Simulation summary

formula	symmetry	case	theory	result
Pd2PtSn2	Cmc21	(100) surface, 6.5 Å film	PBEsol	work function 4.59 eV
In1 Pt1 Zr6	Pm3̄	Hf_Zr, 1 out of 24	r²SCAN	lattice constant a 5.531 Å; mean distance from the doped site to its 14 nearest neighbours 3.204 Å; change in volume per atom -0.131 %